First-principles data

Crystal, Space group, System, Theory, Remark, Result
(110)-oriented TiTaWAl surface, No. 216, 4.5 Å film, r2SCAN+SOC, -, workfunction 4.28 eV
Ni2PdSn4, No. 12, -, DFT (r2SCAN), -, mean atomic volume 19.1 Å³/atom
Sr2AlNbO6, No. 87, -, DD-r2SCANH, -, theoretical max. energy gap near E_F 5.556 eV; theoretical energy separation between the highest filled and lowest empty states 5.556 eV
Hf2ZrAl, No. 123, "Si_{Al} center, 1 in 8", r2SCAN-L, -, density of states within about 0.4 eV of the Fermi energy 0.857 states/eV per atom
(100)-oriented GaAl4P2As3 surface, No. 119, 4.0 Å film, DFT-PBEsol, -, electron affinity χ 3.74 eV
(100)-oriented Hf4TaN4 surface, No. 87, 14.0 Å film, DFT (r2SCAN), -, surface energy γ 2.32 J/m^2
(001)-oriented Au6Ag5Ge surface, No. 71, 12.2 Å film, hybrid DFT (HSE06), doubtful: it includes the strain energy of another functional's geometry, surface energy γ 0.92 J/m^2
BaPd2Bi3, No. 166, "neutral C_{i} center, 24-atom cell, from the pure elements", DFT (LDA), doubtful: it includes the strain energy of another functional's geometry, defect formation enthalpy ΔH_f 4.94 eV
Zr4TiIn3, I4/mmm, -, PET-OMAD-S (machine-learned potential), -, Hill-averaged shear modulus G_H 44.53 GPa; aggregate Young's modulus Y (VRH) 115.7 GPa; elastic constant C11 124.7 GPa; elastic constant C12 83.21 GPa; elastic constant C13 76.12 GPa; elastic constant C33 141.4 GPa
Ca3LaPt8, No. 1, "neutral V_{Pt} center (site 4 of 4), 36-atom cell, from the pure elements", r2SCAN+SOC, doubtful: it includes the strain energy of another functional's geometry, defect formation enthalpy ΔH_f 2.35 eV
Ru5Rh2Al7, No. 10, -, r2SCAN+rVV10, -, density of states within about 0.4 eV of the Fermi energy 0.561 states/eV per atom
CsRbBi2H2, P1, -, DFT-PBEsol, -, mean atomic volume 33.5 Å³/atom
NaBa2Ta3O9, No. 164, "neutral V_{Ba} center, 30-atom cell", DFT-PBEsol, -, density of states within about 0.4 eV of the Fermi energy 0.164 states/eV per atom
Sn3Ge5, No. 25, -, optB86b-vdW, -, density of states within about 0.4 eV of the Fermi energy 0.097 states/eV per atom
(111)-oriented Se surface, No. 221, 16.1 Å film, vdW-DF3-opt1, doubtful, density of states within about 0.2 eV of the Fermi energy 0.577 states/eV per atom
CuCNS, P63mc, "Ca substituting for Cu, 1 in 8", DFT-PBEsol, doubtful, total magnetization of the cell 0.139 Bohr magnetons; maximum spin magnetic moment on a single atom 0.004 Bohr magnetons
La3Y2LuO9, No. 156, "neutral Lu_{Y} center (site 1 of 2), 30-atom cell, from the pure elements", DFT (r2SCAN), -, defect formation enthalpy ΔH_f 0.17 eV
Ba3AuAg3, C2/m, "(100) surface, 11.2 Å film", hybrid DFT (HSE06), doubtful: it includes the strain energy of another functional's geometry, surface energy γ 0.43 J/m^2
PdAu2Sn2, C2/c, -, DFT-PBEsol, -, lowest zone-center optical phonon frequency (negative if imaginary) 38.11 cm-1
(010)-oriented Pb4SnSe4Te surface, No. 8, 8.7 Å film, BEEF-vdW, -, ionization energy 4.73 eV
NiCuS4, No. 15, "ultrathin sheet, 2 layers", HISS, "doubtful: the average over energy may be far from the value at the Fermi level itself, and can even change the other way", density of states within about 0.2 eV of the Fermi energy 0.477 states/eV per atom
(010)-oriented Y2ScAu surface, No. 44, 5.1 Å film, DFT-PBEsol, -, workfunction 3.37 eV
Zr6CO, R32, "neutral C interstitial, 32-atom cell, from the pure elements", PET-OMAD-S (machine-learned potential), -, defect formation enthalpy ΔH_f -2.16 eV
SrMn2F6, P-31m, "neutral F vacancy, 27-atom cell", hybrid DFT (HSE06), -, theoretical energy separation between the highest filled and lowest empty states 1.530 eV; total magnetization of the cell 29 Bohr magnetons; maximum spin magnetic moment on a single atom 4.464 Bohr magnetons
(100)-oriented TaCo2Al5 surface, No. 139, 3.9 Å film, HSE03, -, theoretical band gap E_g 0.00 eV
Fe3Pt2Ni, P4/mmm, "(110) surface, 11.2 Å film", hybrid DFT (HSE06), -, net magnetization 1.93 μ_B/atom
InAl2P2As, No. 186, -, hybrid DFT (HSE06), -, theoretical max. energy gap near E_F 1.569 eV; theoretical energy separation between the highest filled and lowest empty states 1.569 eV
(100)-oriented Rh3Ni surface, No. 139, 7.4 Å film, PET-OMat-S (machine-learned potential), -, surface energy γ 2.32 J/m^2
NbRh3, No. 221, -, HISS, -, density of states within about 0.4 eV of the Fermi energy 0.344 states/eV per atom
GaS, C2/m, "sheet, 1 layer", rVV10, -, electron effective mass 0.31 m_0
ScHfMo4, No. 216, "neutral Hf_{Sc} center, 24-atom cell", DFT (r2SCAN), -, mean radial displacement of the defect's first coordination shell (positive outward) -0.004 Å; largest displacement magnitude among host-lattice atoms 0.005 Å
(010)-oriented Sr3Al2Ge2 surface, No. 71, 9.6 Å film, PET-OMat-S (machine-learned potential), -, surface energy γ 0.63 J/m^2